BaPbTi2O6 (I4mm)
functional: r2SCANh, of the electrons alone, at long wavelengths
birefringence: 0.091
refractive index: 2.322

Y2Sn3Te6 (C2/m)
functional: r2SCAN, of the electrons alone, at long wavelengths
birefringence: 0.570
refractive index: 4.688

Sc$_2$Si$_4$O$_{11}$ (P$\bar{1}$, no. 2)
functional: r2SCAN, of the electrons alone, at long wavelengths
birefringence: 0.066
refractive index: 1.748

CuScS$_2$ (P3m1, no. 156)
functional: r2SCANh, of the electrons alone, at long wavelengths
birefringence: 0.008
refractive index: 2.840